When the (11-20) face of PtIr [R-3m, No. 166] (9.6 Å film) is calculated with PBE, the density of states within about 0.2 eV of the Fermi level is 1.548 states/eV per atom.

When a (110) film of CoSi2 (about 10 Å thick) is calculated with PBEsol, the density of states within about 0.2 eV of the Fermi level is 0.482 states/eV per atom.

When the (0001) face of Mg3Au [P63/mmc, No. 194] (17.0 Å film) is calculated with r2SCAN+rVV10 (remark: doubtful), the density of states within about 0.2 eV of the Fermi level is 0.329 states/eV per atom.

When the (010) face of orthorhombic Ni2Ge (5.8 Å film) is calculated with PBE, the density of states within about 0.2 eV of the Fermi level is 0.749 states/eV per atom.

We ran PBEsol on the (11-20) face of AgCu [P3m1, No. 156] (8.2 Å film) and found that its density of states within about 0.2 eV of the Fermi level is 0.285 states/eV per atom.

When the (11-20) face of TiIn [P-6m2, No. 187] (9.3 Å film) is calculated with PBE, the density of states within about 0.2 eV of the Fermi level is 1.230 states/eV per atom, the spin polarisation near the Fermi level is 10.77 % and the largest spin moment on one atom is 0.521 μB.

We ran PBE on TaMo [Cmmm, No. 65] and found that its density of states within about 0.2 eV of the Fermi level is 0.732 states/eV per atom and its mean Fermi velocity is 6.400 10⁵ m/s.

We ran PBEsol on the (11-20) surface of Al2NP [R-3m] (9.4 Å film) and found that its density of states within about 0.2 eV of the Fermi level is 0.138 states/eV per atom.

We ran r2SCAN on the (0001) surface of Ag [R-3m] (14.6 Å film) and found that its density of states within about 0.2 eV of the Fermi level is 0.287 states/eV per atom.

We ran LDA on the (010) face of VW [Cmmm, No. 65] (8.8 Å film) and found that its density of states within about 0.2 eV of the Fermi level is 0.900 states/eV per atom.

When Ir4ZnAlB4 [C2/m, No. 12] is calculated with PBEsol, the density of states within about 0.2 eV of the Fermi level is 0.210 states/eV per atom.

When the (10-10) surface of ScAgGe [P-62m] (3.9 Å film) is calculated with PBEsol, the density of states within about 0.2 eV of the Fermi level is 1.076 states/eV per atom.

When a (111) film of Cu (about 10 Å thick, with Ag for the outermost Cu) is calculated with PBEsol, the density of states within about 0.2 eV of the Fermi level is 0.290 states/eV per atom.

We ran r2SCAN on the (11-20) face of AuCuSn2 [P-6m2, No. 187] (10.6 Å film) (remark: doubtful) and found that its density of states within about 0.2 eV of the Fermi level is 0.368 states/eV per atom.

When Sn [Fm-3m, No. 225] is calculated with PBE, the density of states within about 0.2 eV of the Fermi level is 0.548 states/eV per atom and the mean Fermi velocity is 14.48 10⁵ m/s.

When the (100) face of NiCuAl2 [Imm2, No. 44] (4.1 Å film) is calculated with PBE (remark: doubtful), the density of states within about 0.2 eV of the Fermi level is 0.640 states/eV per atom.